Calculated properties

MACE-MPA-0 (machine-learned potential) run on ScHf4N5 (space group I4/m) finished: lowest optical phonon frequency at Γ (imaginary shown as negative) = 103.8 cm⁻¹
PET-OMat-S (machine-learned potential) run on RuCoAl (space group Cmcm, #63) finished: lowest optical phonon frequency at Γ (imaginary shown as negative) = 25.37 cm⁻¹
DFT (PBEsol) run on SnSi₂Ge₃ (space group P3m1, #156) finished: lowest optical phonon frequency at Γ (imaginary shown as negative) = 48.51 cm⁻¹
SevenNet-0 (machine-learned potential) run on Pb₂SnS₂Se (space group Cm, #8) finished: lowest optical phonon frequency at Γ (imaginary shown as negative) = 22.72 cm⁻¹
PET-OMat-S (machine-learned potential) run on LuLa (space group P6̄m2, #187) finished: lowest optical phonon frequency at Γ (imaginary shown as negative) = 58.20 cm⁻¹
DFT (PBE) run on Ga₅P₃As₂ (space group R3m, #160) finished: lowest optical phonon frequency at Γ (imaginary shown as negative) = 47.44 cm⁻¹
PW91 run on AgCuAl2 (space group Imm2) finished: lowest optical phonon frequency at Γ (imaginary shown as negative) = 95.77 cm⁻¹
PET-MAD-S 1.6 (machine-learned potential) run on W₂CSi (space group P6̄m2, #187) finished: lowest optical phonon frequency at Γ (imaginary shown as negative) = 139.7 cm⁻¹
SevenNet-0 (machine-learned potential) run on RuRhAl2 (space group P4/mmm) finished: lowest optical phonon frequency at Γ (imaginary shown as negative) = 67.18 cm⁻¹
PET-OMAD-S (machine-learned potential) run on HfTiN₂ (space group C2/m, #12) finished: lowest optical phonon frequency at Γ (imaginary shown as negative) = 126.0 cm⁻¹
EAM (force field) run on FeCoPt₂ (space group Pmmm, #47) finished: lowest optical phonon frequency at Γ (imaginary shown as negative) = 70.43 cm⁻¹
DFT (PBE) run on Ga2AlAsSb2 (space group Imm2) finished: lowest optical phonon frequency at Γ (imaginary shown as negative) = 51.59 cm⁻¹
bond-order (force field) run on Cd₅SeTe₄ (space group R3m, #160) finished: lowest optical phonon frequency at Γ (imaginary shown as negative) = 27.72 cm⁻¹
PET-OMAD-S (machine-learned potential) run on HfZrRu₂Sb₂ (space group R3m, #160) finished: lowest optical phonon frequency at Γ (imaginary shown as negative) = 62.34 cm⁻¹
PET-OMat-S (machine-learned potential) run on PtNiAl₂ (space group Pmn2₁, #31) finished: lowest optical phonon frequency at Γ (imaginary shown as negative) = 76.01 cm⁻¹
DFT (PBE) run on Ga₅PAs₂Sb₂ (space group Imm2, #44) finished: lowest optical phonon frequency at Γ (imaginary shown as negative) = 51.07 cm⁻¹
MACE-MPA-0+D3(BJ) (machine-learned potential) run on IrCoSi₂ (space group P2₁, #4) finished: lowest optical phonon frequency at Γ (imaginary shown as negative) = 109.2 cm⁻¹
rigid-ion Morse (force field) run on ZnSnO₃ (space group C2/m, #12) finished: lowest optical phonon frequency at Γ (imaginary shown as negative) = 84.68 cm⁻¹
DFT (PBE) run on Al₆P₂As₃Sb (space group Cm, #8) finished: lowest optical phonon frequency at Γ (imaginary shown as negative) = 73.62 cm⁻¹
DFT-LDA run on FeNiS₄ (space group P2/m, #10) finished: lowest optical phonon frequency at Γ (imaginary shown as negative) = 162.8 cm⁻¹
PET-OMat-S (machine-learned potential) run on SnGeSeTe (space group Cm, #8) finished: lowest optical phonon frequency at Γ (imaginary shown as negative) = 37.31 cm⁻¹
PET-OMat-S (machine-learned potential) run on CrTaO₄ (space group Cmmm, #65) finished: lowest optical phonon frequency at Γ (imaginary shown as negative) = 43.17 cm⁻¹
PET-OMAD-S (machine-learned potential) run on YSc₂AlN₄ (space group Cm, #8) finished: lowest optical phonon frequency at Γ (imaginary shown as negative) = 180.4 cm⁻¹
PET-MAD-S 1.6 (machine-learned potential) run on SnGe2STe2 (space group Cm) finished: lowest optical phonon frequency at Γ (imaginary shown as negative) = 57.21 cm⁻¹